crystal; system; functional; remark; result
hydroxylated monoclinic HfO2(-111), with 2.3 terminal OH and 2.3 bridging OH per nm²; "surface Hf atom (bonded to 6 O, and to O of the adsorbate; 1.5 Å below the adsorbate-free surface's top heavy atom) beside the adsorbed product of the step O-ZnEt* + H2O → O-Zn(OH)* + C2H6 (earlier: ZnEt2 binds at O-H and loses Et as C2H6), coverage 0.76 per nm²"; PBEsol ΔSCF on r²SCAN+rVV10 geometries; "its lab check passed, but had no case like this; its calibration, in a metal, may not carry over; the product may have lower forms; less sure for a transition metal in a compound"; Hf 4f7/2 binding energy (referenced to the vacuum level of the adsorbate-free surface, calibrated to one measured line) 21.10 eV
alpha-quartz SiO2; F interstitial next to S substituting for O, in its lowest form at each charge; DFT (r2SCAN); not checked against measurements; "relaxation volume (charge state -1, electron reservoir at the VBM) 41.3 Å3; relaxation volume for q = -1, EF at the CBM 26.4 Å3; dE_f/dε_∥ ((001) biaxial strain, tension positive, charge state -1, EF = E_VBM) -180 meV/%; strain derivative of the defect formation energy for uniaxial stress along [100] (tensile strain positive), charge state -1, EF at the VBM, minimum over defect orientations -101 meV/%; maximum strain derivative of the defect formation energy over orientations, uniaxial tension along [100], charge state -1, Fermi level at the VBM -39 meV/%"